Computed values

PBEsol gives LaYAl2O6 in P4/mmm, No. 123 a calculated electronic band gap of 3.09 eV.